1. Ti₅Cu₂O₁₁ in P1̄: r2SCAN+U bulk modulus 99 GPa
2. dhcp lanthanum in P6₃/mmc, (101̄1) slab: r²SCAN surface energy 0.79 J/m2
3. GeAs₂Te₄ in P6₃mc: rev-vdW-DF2 energy of formation -0.03 eV/atom
4. AcLi₃As₂ in P3̄m1: r²SCAN volume 20.6 Å³/atom